DFT results

| Compound | Symmetry | Theory | Remark | Result |
|---|---|---|---|---|
| Y2Pd5Ga | I4mm | DFT-r2SCAN | metallic, and in good metals electrons carry most of the heat | Pugh's ratio B/G 2.99; longitudinal sound velocity v_L 4.06 km s⁻¹; v_t 1.96 km s⁻¹; Debye-averaged speed of sound 2.20 km s⁻¹; θ_D 250 K; minimum lattice contribution to the thermal conductivity 0.65 W m⁻¹ K⁻¹ |
| HfTiInN | P-3m1 | DFT-r2SCAN | - | n(Hf 5d) per atom summed over filled states 2.8; mean energy of the filled hafnium 5d states measured from the Fermi level -3.02 eV; n(Ti 3d) per atom summed over filled states 2.7; mean energy of the filled titanium 3d states measured from the Fermi level -2.48 eV; n(In 5s) per atom summed over filled states 1.1; mean energy of the filled indium 5s states measured from the Fermi level -5.92 eV |